DFT results

1. HfNCl (hafnium nitride chloride) (Pmmn, no. 59): r2SCAN+D4, averaged at 300 K average hole effective mass 0.60 m₀
2. reidite (zirconium silicate) (I4_1/a, no. 88): r2SCAN, averaged at 300 K average hole effective mass 2.21 m₀
3. ScOBr (C2/m): r2SCAN+D4, averaged at 300 K average hole effective mass 1.45 m₀
4. ZrGeO4 (I41/a): r2SCAN, averaged at 300 K average hole effective mass 3.27 m₀
5. NaLuO2 (R-3m): r2SCAN, averaged at 300 K average hole effective mass 1.97 m₀
6. NaSbSe2 (R-3m): r2SCAN+rVV10, averaged at 300 K average hole effective mass 0.83 m₀